## cubic yttrium oxide, native oxygen interstitial paired with a native oxygen interstitial, charge -1, spin 1/2, about C1 symmetry, nucleus: O with 1 O at 1.46 Å and 3 Y at 2.29 to 2.40 Å, part of the defect, 4.46 Å from the atom with the most spin
HSE06 results
remark: this charge is never the stable one
oxygen-17 hyperfine interaction tensor eigenvalue closest to zero: -0.66 MHz
¹⁷O HFC principal value A$_{ii}$ (second largest in magnitude): -0.80 MHz
¹⁷O principal hyperfine coupling constant (largest in magnitude): -2.30 MHz
A$_{iso}$^core(¹⁷O): 0.41 MHz

## monoclinic ZrO2 [P21/c], Al on Zr's site next to Si on Zr's site, charge 0, spin 1/2, about C1 symmetry, nucleus: O with 4 Zr at 2.14 to 2.36 Å, 2.51 Å from the atom with the most spin
HSE06 results
remark: a lower, rearranged state exists
oxygen-17 hyperfine interaction tensor eigenvalue closest to zero: -6.49 MHz
¹⁷O HFC principal value A$_{ii}$ (second largest in magnitude): -6.62 MHz
¹⁷O principal hyperfine coupling constant (largest in magnitude): -25.5 MHz
A$_{iso}$^core(¹⁷O): 5.04 MHz

## m-hafnium oxide, oxygen-site selenium, charge +1, spin 1/2, on the O site with 3 Hf at a mean 2.08 Å, about C1 symmetry, nucleus: O with 3 Hf at 2.08 to 2.16 Å, 3.02 Å from the atom with the most spin
HSE06 results
remark: this charge is never the stable one
oxygen-17 hyperfine interaction tensor eigenvalue closest to zero: -3.64 MHz
¹⁷O HFC principal value A$_{ii}$ (second largest in magnitude): -3.69 MHz
¹⁷O principal hyperfine coupling constant (largest in magnitude): -15.6 MHz
A$_{iso}$^core(¹⁷O): 3.08 MHz

## rutile tin dioxide, tin-site ruthenium, charge +1, spin 3/2, about D2h symmetry, nucleus: O with 3 Sn at 2.06 to 2.07 Å, 4.25 Å from the atom with the most spin, mean of 8 alike
HSE06 results
oxygen-17 hyperfine interaction tensor eigenvalue closest to zero: -0.01 MHz
¹⁷O HFC principal value A$_{ii}$ (second largest in magnitude): -0.08 MHz
¹⁷O principal hyperfine coupling constant (largest in magnitude): -0.92 MHz
A$_{iso}$^core(¹⁷O): 0.15 MHz